Calculated properties

formula, case, functional, remark, result
"Si-O scission by HF with HCl (aqueous, SiO2 modeled as the cluster Si(OH)2F-OSi(OH)3)", "extra explicit H2O: 3, etchant: 1 mol/L, preassociated, mechanism: associative", LC-ωPBE-D3(BJ)/SMD//B3LYP-D4, "this method missed its lab check; in ωB97M-V/SMD it lies below a neighboring minimum, so is no barrier from that side", Gibbs free energy of the second transition state (H transfer) relative to the separated reactants at 25 °C 22.8 kJ/mol
aqueous cleavage of the Si-O bond of Si(OH)3-OB(OH)3⁻ (a cluster model of borosilicate glass) by F⁻, "microsolvated by 3 extra waters, 1 mol/L etchant, associative route", ωB97M-V/C-PCM//B3LYP-D4, "this method missed its lab check; in ωB97M-V/SMD it lies below a neighboring minimum, so is no barrier from that side; continuum solvation is poor at so high a charge", Gibbs free energy of the second transition state (H transfer) relative to the separated reactants at 25 °C 61.0 kJ/mol
the aqueous cleavage of the Sc-O bond of ScF2(H2O)-OSc(OH)2(H2O) (a cluster model of Sc2O3) by HF, "3 further explicit waters, etchant at 1 mol/L, a path on which the metal first binds the new group", ωB97M-V/SMD//B3LYP-D4, "this method missed its lab check; in ωB97M-V/SMD it lies below a neighboring minimum, so is no barrier from that side; includes the metal's uptake of water; the metal may hold too few waters; forms with a further bridge, which can be much lower, were left out", Gibbs free energy of TS2 (Sc–O bond cleavage) relative to the separated reactants at 25 °C -74.4 kJ/mol
aqueous-phase scission of the germanium–silicon bond in Ge(SiH3)(OH)2-SiH3 (a molecular model for SiGe) by the HF2⁻ ion, "1 further explicit water, etchant at 1 mol/L, associative path", PBE0-D3(BJ)/SMD//B3LYP-D4, "this method missed its lab check; no saddle was found, so a constrained structure stands in for it; with so few waters the separated reactants lie too high, so the etchant seems too reactive", Gibbs free energy of TS2 (Ge–Si bond cleavage) relative to the separated reactants at 25 °C 131.9 kJ/mol